compound & system & theory & remark & isotropic part of the ¹¹⁵In hyperfine tensor [MHz] & ¹¹⁵In hyperfine coupling tensor principal component (smallest in magnitude) [MHz] & principal value of A(¹¹⁵In) with the second-largest magnitude [MHz] & principal hyperfine parameter A$_{ii}$ of ¹¹⁵In (largest in magnitude) [MHz] \\
\hline
amorphous InGaZnO$_{4}$ (a-InGaZnO$_{4}$) & In atom (neighbours O at 2.08, 2.12, 2.15 and 2.16 Å; nearest metal Zn at 3.12 Å; 2.91 Å from the defect) with the most spin in its sphere at an O vacancy holding one H (charge 0; as H on metal; the missing O was bonded to 3 In; nearest metals In at 2.0 Å, In at 2.2 Å, In at 2.3 Å, Zn at 3.1 Å and In at 3.1 Å) & DFT (r2SCAN) & not checked against measurements; a learned potential made the glass; the structure isn't a minimum in HSE06; it may ionize in a larger cell; this method's Ga and In couplings were 30 to 70% too small in two measured radicals; the isotropic part lacks core polarization; this form is never the stable one in HSE06 & 2443 & 2376 & 2379 & 2576 \\
amorphous In-Zn-O with In:Zn = 5:1 & In atom (neighbours O at 2.06, 2.14, 2.18 and 2.24 Å; nearest metal In at 3.29 Å; 1.95 Å from the defect) with the most spin in its sphere at an O vacancy with one H 2.5 Å away (charge 0; as H on metal; the missing O was bonded to 3 In and 1 Zn; the metals nearest to the vacant site are In at 2.0 Å, In at 2.4 Å, In at 2.5 Å, In at 2.5 Å and Zn at 3.7 Å) & DFT (r2SCAN) & not checked against measurements; a learned potential made the glass; it may ionize in a larger cell; this method's Ga and In couplings were 30 to 70% too small in two measured radicals; the isotropic part lacks core polarization; this form is never the stable one in HSE06 & 3409 & 3323 & 3326 & 3579 \\